Computed values

crystal	space group	functional	remark	largest atomic moment [μB]	magnetisation [T]	size of the spin polarisation at Fermi level [%]
Ru2IrO5	Pm	DFT (r2SCAN)	the magnetic order is undecided	0.71	0.01	3